compound  symmetry  theory  remark  result
CdHg₃SSe₃  Pm, no. 6  HSE06  -  volume per atom 28.5 Å3/atom
PdSiTa  P6̄2m, no. 189  PBEsol  without LO-TO splitting  ω_max(Γ) 390 cm^-1